tetragonal In2CO (space group I-42d, No. 122) was studied in HSE, where its formation energy per atom equals -0.16 eV per atom.
Within GGA-PBEsol, rhombohedral ordered Ga0.5Al0.5P0.75As0.25 (space group R3m, No. 160) is found to have a formation energy per atom of -0.45 eV per atom.
Within PET-MAD-S 1.6 (machine-learned potential), tetragonal GaAgSiSe4 (space group I-4, No. 82) is found to have a formation energy per atom of -0.54 eV per atom.
HfTi2NbN4 (space group Pmm2) was studied in HSE (remark: doubtful: it includes the strain energy of another functional's geometry), where its formation energy per atom equals -1.58 eV per atom.
Within r²SCAN, SrHOBr (space group P63mc) is found to have a formation energy per atom of -2.25 eV per atom.
Within LDA, orthorhombic GaZnScGe (space group Pmmm, No. 47) is found to have a formation energy per atom of -0.50 eV per atom.
tetragonal AlCrMn (space group P4/nmm, No. 129) was studied in GGA-PBEsol, where its formation energy per atom equals -0.19 eV per atom.
Within r2SCAN-L, A15 trivanadium silicide is found to have a formation energy per atom of -0.44 eV per atom. In experiments on V3Si (Pm-3n), the formation enthalpy is -154.9 kJ/mol (cubic).